r2SCAN+rVV10 predicts that initially bare α-Al2O3(0001), after replacing 10.2 O per nm² by S (1.37 nm² cell) (remark: a rebuilt layer, which a real surface needn't reach) has a mean Bader charge before the modification (surface Al bonded to 1 S of the added atoms) of 2.60 e, a mean Bader charge after the modification (surface Al bonded to 1 S of the added atoms) of 2.56 e, a mean length of the intact back bonds to O before the modification (surface Al bonded to 1 S of the added atoms) of 1.908 Å and a mean length of the intact back bonds to O after the modification (surface Al bonded to 1 S of the added atoms) of 1.867 Å.

r2SCAN+rVV10 predicts that 4H-SiC(000-1), with one H on each top C atom, after adsorbing 2.0 O per nm² (0.98 nm² cell) (remark: a rebuilt layer, which a real surface needn't reach; on the hexagonally stacked one of this polytype's two terraces) has a mean Bader charge before the modification (lifted surface C bonded to 1 O of the added atoms) of -2.19 e and a mean Bader charge after the modification (lifted surface C bonded to 1 O of the added atoms) of 0.57 e.

r2SCAN+rVV10 predicts that 12.5 O per nm² adsorbed on Ge(100)-(2×1) with both atoms of every dimer singly capped by H (1.28 nm² cell) (remark: a rebuilt layer, which a real surface needn't reach) has a mean Bader charge before the modification (surface Ge bonded to 3 O of the added atoms) of 0.31 e, a mean Bader charge after the modification (surface Ge bonded to 3 O of the added atoms) of 1.87 e, a mean length of the intact back bonds to Ge before the modification (surface Ge bonded to 3 O of the added atoms) of 2.447 Å and a mean length of the intact back bonds to Ge after the modification (surface Ge bonded to 3 O of the added atoms) of 2.432 Å.

r2SCAN+rVV10 predicts that initially clean bixbyite In2O3(111) after adsorption of 6.8 HCl/nm² (1.78 nm² cell) (remark: a rebuilt layer, which a real surface needn't reach) has a mean Bader charge before the modification (surface In bonded to 1 Cl of the added atoms) of 1.89 e, a mean Bader charge after the modification (surface In bonded to 1 Cl of the added atoms) of 1.95 e, a mean length of the intact back bonds to O before the modification (surface In bonded to 1 Cl of the added atoms) of 2.149 Å and a mean length of the intact back bonds to O after the modification (surface In bonded to 1 Cl of the added atoms) of 2.182 Å.